Computed values

According to DFT-r2SCAN, the Σ3 (111)[11̄0] symmetric tilt CSL boundary in CsCl-type NiAl with Ni substituted by Mn (Γ = 1/0.57 atoms/nm²) (remark: not checked against measurements) has an E_seg at the most stable segregation site, relative to a substitutional site in bulk NiAl (negative if bound) of -0.41 eV.